Simulation summary

Crystal & System & Functional & Remark & +1/0 CTL referenced to the 4H-SiC VBM [eV] \\
\hline
an O vacancy near the interface of nitrided SiO2 on the polar faces of 4H-SiC & 3.0 Å into the amorphous SiO2 from interface 1, the Si face, (0001), of 4H-SiC against nitrided SiO2, at a site bonded to 2 Si & r²SCAN & one site in one model; a metastable level in HSE06; the same calculation in HSE06 missed its lab check & 0.16 \\